Computed values

PBE gives Pb₂SnTiO₆ (space group P4/mmm, #123) (remark: doubtful: it includes the strain energy of another functional's geometry) a formation energy per atom of -1.74 eV atom⁻¹.
PBE predicts that Cs₂LiBiCl₆ (space group P4/mmm, #123) has a formation energy per atom of -1.73 eV atom⁻¹.
PET-MAD-S 1.6+D3(BJ) (machine-learned potential) gives Hf3Si3N8 (space group R3) a formation energy per atom of -1.40 eV atom⁻¹.
PBEsol gives PbSiGe2 (space group R3m) (remark: doubtful: it includes the strain energy of another functional's geometry) a formation energy per atom of 0.25 eV atom⁻¹.
PBE predicts that BaCuPbO₄ (space group I4mm, #107) (remark: doubtful: it includes the strain energy of another functional's geometry) has a formation energy per atom of -1.20 eV atom⁻¹.
PBE predicts that ReRu (space group R-3m) has a formation energy per atom of 0.05 eV atom⁻¹.
PET-OMat-S (machine-learned potential) gives Pd₂GeSi (space group Pmc2₁, #26) a formation energy per atom of -0.47 eV atom⁻¹.
PET-MAD-S 1.6+D3(BJ) (machine-learned potential) gives Sn₅S₇Se₃ (space group P3m1, #156) (ordered P3m1 structure with 20% unlike-atom pairs) a formation energy per atom of -0.54 eV atom⁻¹.
r²SCAN+rVV10 gives a 2D form of Pb₃BiSb₅Te₁₂ (remark: doubtful: it includes the strain energy of another functional's geometry) a formation energy per atom of -0.20 eV atom⁻¹.
PET-OMat-S+D3(BJ) (machine-learned potential) predicts that Cd2AsI (space group P3m1) has a formation energy per atom of -0.27 eV atom⁻¹.
revTPSS gives TiNbCN (space group R3m, #160) (remark: doubtful: it includes the strain energy of another functional's geometry) a formation energy per atom of -1.20 eV atom⁻¹.
WC gives Au2O3I (space group R-3m) a formation energy per atom of 0.05 eV atom⁻¹.